Simulation summary

Mo3CoNi2Si3 in Imm2, (100) surface, 3.7 Å film by HSE06 → density of states within about 0.2 eV of the Fermi energy 0.334 states/eV per atom
(001)-oriented MgZrRh surface in Pnma, film thickness 12.2 Å by HSE06 → density of states within about 0.2 eV of the Fermi energy 0.530 states/eV per atom
Ge9C in Cm by r2SCAN → density of states within about 0.2 eV of the Fermi energy 0.044 states/eV per atom
TaNbNi in Fmmm, (110) surface, 8.4 Å film by HSE06 → density of states within about 0.2 eV of the Fermi energy 0.630 states/eV per atom
Zr2RuPd in P4/mmm by PBEsol → density of states within about 0.2 eV of the Fermi energy 0.820 states/eV per atom, average Fermi velocity 4.261 10⁵ m/s, Voigt–Reuss–Hill shear modulus 45.45 GPa, VRH-averaged elastic modulus E 125.4 GPa, C11 245.9 GPa, C12 131.0 GPa
(10-10)-oriented Y3PtAl3Si2 surface in P-62m, film thickness 11.8 Å by r2SCAN (remark: doubtful) → density of states within about 0.2 eV of the Fermi energy 0.271 states/eV per atom
(001)-oriented PdNi surface in C2/m, film thickness 13.0 Å by WC → density of states within about 0.2 eV of the Fermi energy 1.554 states/eV per atom, electron spin polarization in an energy window around EF -78.89 %, largest single-site spin moment (m_max) 0.854 μ_B
(100)-oriented SrCo2GeP surface in I4mm, film thickness 3.8 Å by r²SCAN+rVV10 → density of states within about 0.2 eV of the Fermi energy 0.694 states/eV per atom
CaRhPtGa2 in P4/nmm by r²SCAN+rVV10 (remark: doubtful) → density of states within about 0.2 eV of the Fermi energy 0.339 states/eV per atom
1T'-tungsten telluride in P2_1/m, 2D sheet, 1 ML by rVV10 → density of states within about 0.2 eV of the Fermi energy 0.170 states/eV per atom
Co3Ga in I4/mmm by HSE06 → density of states within about 0.2 eV of the Fermi energy 0.358 states/eV per atom, electron spin polarization in an energy window around EF -30.23 %, largest single-site spin moment (m_max) 1.752 μ_B
TaMoN in P4/nmm by MS-B86bl → density of states within about 0.2 eV of the Fermi energy 0.262 states/eV per atom